We ran r²SCAN on C on N's site next to Mg on B's site in h-BN in P63/mmc (at the measured lattice, charge 0, atom: B with 2 N at 1.42 to 1.47 Å and 1 C at 1.47 Å, 1.5 Å from the defect) and found that its ground-state partial charge on boron from Bader analysis is 2.13 e and its Bader charge difference Δq of B (defective minus pristine crystal) is -0.09 e.

We ran r²SCAN on B at a vacancy trap on the Si sublattice of hexagonal palladium silicide (Pd₂Si) in P6̄2m, #189 (lowest-energy Si site, B coordinated to 9 Pd) and found that its q_Bader(B) is 0.04 e and its boron atomic volume V from Bader partitioning is 7.9 Å^3.

We ran r²SCAN on an added boron atom in amorphous WSi₂ (in one cell, at the most stable site, with nearby atoms Si 1.97, Si 2.04, Si 2.10, W 2.24, W 2.25, W 2.32 Å away) (remark: a learned potential made the glass) and found that its Bader atomic charge q(B) is -1.54 e, its partial atomic volume Ω_B (rough estimate) is 8.7 Å^3 and its largest single-atom displacement in the host matrix (species: Si) is 0.98 Å.

We ran r²SCAN on B at a vacancy trap on the Pt sublattice of cubic platinum dialuminide (PtAl₂) in Fm3̄m, #225 (B adjacent to 8 Al) and found that its q_Bader(B) is -3.14 e and its boron atomic volume V from Bader partitioning is 25.4 Å^3.

When a B atom (in B2H5; bonded to 4 H and B) of the adsorbed product of the step B2H6 → H* + B2H5* (B2H6 dissociates at its B-H bond) on clean TiN(100) (θ = 0.86 nm⁻²) is calculated with r2SCAN on r2SCAN+rVV10 geometries (remark: the product may have lower forms), the Bader effective charge of boron in the ground state is 1.78 e, the final-state Bader charge of B, including the core-hole charge is -0.26 e and the Bader electron gain ΔN of the adsorbate in response to core ionization (overestimates the transferred charge) is 0.83.

When an interstitial B atom (Bᵢ) in cubic purple plague (AuAl₂) in Fm3̄m, #225 (alternative low-energy configuration, B coordinated to 1 Au and 4 Al, 1.40 Å from the closest Au site of the defect-free lattice) is calculated with r²SCAN, the q_Bader(B) is -1.91 e and the boron atomic volume V from Bader partitioning is 19.0 Å^3.

We ran r²SCAN on an added boron atom in amorphous Ta₃₆Si₁₄N₅₀ (in one cell, at the most stable site, with nearby atoms N 1.44, N 1.52, N 1.53, Si 2.19, Ta 2.58, Ta 2.71, Ta 2.95 Å away) (remark: a learned potential made the glass) and found that its Bader atomic charge q(B) is 2.06 e, its partial atomic volume Ω_B (rough estimate) is 4.1 Å^3 and its largest single-atom displacement in the host matrix (species: N) is 0.48 Å.

We ran r²SCAN on an extra B atom in amorphous Ti35Si22N43 (in one cell, at the highest saddle of the easiest endless path, with nearby atoms N 1.44, Ti 2.14, Ti 2.23, Ti 2.30 Å away) (remark: a learned potential made the glass) and found that its Bader atomic charge q(B) is 0.07 e, its partial atomic volume Ω_B (rough estimate) is 4.1 Å^3 and its largest single-atom displacement in the host matrix (species: Si) is 0.58 Å.